Computed values

With optB86b-vdW on r2SCAN geometries, we obtain for Li$_\text{Ta}$ in TaSi$_{2}$ in P6$_{2}$22 (remark: not checked against measurements) a Li impurity formation energy, referenced to bulk Li and bulk Ta of 1.99 eV.
Calculations on Pt$_\text{Ti}$ in TiSi$_{2}$ in Fddd with RPBE on r2SCAN geometries (remark: not checked against measurements) yield a Pt impurity formation energy, referenced to bulk Pt and bulk Ti of 1.18 eV.
With optB86b-vdW on r2SCAN geometries, we obtain for Ag$_\text{Ni}$ in NiAl in Pm$\bar{3}$m (remark: not checked against measurements) an Ag impurity formation energy, referenced to bulk Ag and bulk Ni of 1.68 eV.
With PBE0-D3(BJ) on r2SCAN+rVV10 geometries, we obtain for one CH4 molecule in borophosphosilicate glass with a 3:2:14 molar ratio of boron to phosphorus to silicon (model composition Si$_{28}$B$_{6}$P$_{4}$O$_{75}$) (most stable location in one simulation box, center-to-nearest-atom distance in undisturbed glass: 2.97 Å, shortest contact: H···O 2.52 Å) (remark: not checked against measurements; the glass is a bond-switching model) a ΔE$_{sol}$ (free gas → dissolved state, negative if exothermic) of -0.26 eV.